Calculated properties

compound & symmetry & system & theory & remark & result \\
\hline
Al$_{6}$BAs$_{7}$ & R3m, #160 & Si atom occupying a B lattice site, substitution level 1/4 & HSE & doubtful & cell spin magnetic moment 0.000 μB; maximum site-projected spin moment 0.000 μB \\
Ru$_{3}$V$_{2}$Ge$_{2}$(11$\bar{2}$0) surface & R3m, #160 & 6.2 Å thick layer & r²SCAN & - & surface energy 2.25 J/m^2 \\
Al$_{2}$Pt$_{3}$Mg$_{3}$ & P6$_{3}$/mcm, #193 & Cd atom occupying an Al lattice site, substitution level 1/8 & optB88-vdW & - & average DOS within approximately ±0.4 eV of the Fermi level 0.371 states/eV per atom \\
Au5InGe & P4/mmm & Zn substituting for In, 1 in 4 & HSE & - & average DOS within approximately ±0.4 eV of the Fermi level 0.264 states/eV per atom \\
Mg2Ga & R32 & (10-10) surface, 4.6 Å film & GGA-PBEsol & - & mean NN distance 2.834 Å; z$_{max}$ − z$_{min}$ of the slab's atomic positions 3.643 Å; shortest interatomic contact 2.759 Å \\
Rh$_{2}$PdS$_{4}$ & I4$_{1}$/amd, #141 & neutral antisite Rh on the S sublattice, calculated in a cell of 28 atoms & GGA-PBEsol & - & average DOS within approximately ±0.4 eV of the Fermi level 0.723 states/eV per atom \\
HfSHBr & R3m & sheet, 2 layers & HSE06+D3 & - & theoretical VBM–CBM gap 1.72 eV \\
ordered Rb$_{0.5}$K$_{0.5}$N$_{2}$(0 1 0) surface & C2/m, #12 & 6.7 Å thick layer & r2SCAN+SOC & - & average DOS within approximately ±0.2 eV of the Fermi level 0.676 states/eV per atom \\